First-principles data

Calculations on SrMgCuSn2 [I-4m2] with r2SCAN yield a volume of 25.0 Å^3/atom.
With r2SCAN, we obtain for La2Pt3InAl4 [P-4m2] a g(E_F) of 0.57 per eV per atom.
Calculations on Zn10Mg2Ca [Fmmm] with r2SCAN yield a principal EFG component V_zz at the Ca site of 0.86 ×10²¹ V/m², a Ca quadrupolar asymmetry parameter η_Q of 0.01, an abs(C_Q) for Ca of 0.853 MHz, a Ca NQR frequency ν_NQR (highest line) of 0.183 MHz, a principal EFG component V_zz at the Mg site of 0.61 ×10²¹ V/m² and a Mg quadrupolar asymmetry parameter η_Q of 0.78.
Calculations on Pd4La3Ca3 [Amm2] with r2SCAN yield a La 5d PDOS per atom integrated over occupied states of 2.2, an E_F-referenced center of mass of the occupied La 5d partial DOS of -1.99 eV, a La 4f PDOS per atom integrated over occupied states of 0.1, an E_F-referenced center of mass of the occupied La 4f partial DOS of -2.18 eV, a Pd 4d PDOS per atom integrated over occupied states of 9.4 and an E_F-referenced center of mass of the occupied Pd 4d partial DOS of -3.24 eV.